Formula  Symmetry  System  Functional  Cell volume per atom [A^3/atom]
Al2 N1 P1  R3m, #160  (0001)-plane biaxial strain: -3%  DFT-r2SCAN  14.3
Mg2 Se4 Te1 Zn3  R3m, #160  -  SevenNet-l3i5 (machine-learned potential)  26.2